{"formula": "TaMn2Fe6", "sg": "I41/amd, No. 141", "xc": "r²SCAN", "ΔE = E(FM) − E(lowest order, noncollinear included) [meV per magnetic atom]": 0.0}
{"formula": "molybdenum pentoxide (Mo2O5)", "sg": "Cccm, No. 66", "xc": "r2SCAN+U", "ΔE = E(FM) − E(lowest order, noncollinear included) [meV per magnetic atom]": 6}